Formula, Case, Method, Remark, Result
a free-standing (110) film of 4 cation layers cut from monoclinic (P21/c) ZrO2, bare, r2SCAN+rVV10, not checked against measurements, mean cation–O bond length for 2-coordinate O at the surface 1.99 Å; average net atomic charge (Bader) of surface oxygen with 2 cation neighbors -1.25 e; mean cation–O bond length for 3-coordinate O at the surface 2.11 Å; average net atomic charge (Bader) of surface oxygen with 3 cation neighbors -1.31 e
"substrate-free Hf0.5Zr0.5O2 film with a thickness of 6 cation layers, cut parallel to the (101) plane of the polar Pca21 crystal", "polar axis [001], Hf planes alternating with Zr planes, 1×2 cell, 1 × (O²⁻ adsorbed on the + face, O²⁻ removed from the − face) per 74 Å² cell", r2SCAN+rVV10, not checked against measurements, "average metal–oxygen bond distance for O bonded to 2 cations at the negatively poled surface 2.02 Å; avg. O Bader charge (bound to 2 cations, negative polar face) -1.27 e; average metal–oxygen bond distance for O bonded to 3 cations at the negatively poled surface 2.13 Å; avg. O Bader charge (bound to 3 cations, negative polar face) -1.31 e"
"slab model of the tetragonal HfO2 (110) surface (P42/nmc, free-standing, 8 cation layers)", "orientation given for a 3.6 × 3.6 × 5.2 Å bulk cell, uncapped film at its equilibrium in-plane lattice constants, areas referred to the as-cut film", r2SCAN+rVV10, not checked against measurements, mean cation–O bond length for 2-coordinate O at the surface 2.02 Å; average net atomic charge (Bader) of surface oxygen with 2 cation neighbors -1.26 e; mean cation–O bond length for 3-coordinate O at the surface 2.10 Å; average net atomic charge (Bader) of surface oxygen with 3 cation neighbors -1.32 e; mean cation–O bond length for 4-coordinate O at the surface 2.23 Å; average net atomic charge (Bader) of surface oxygen with 4 cation neighbors -1.33 e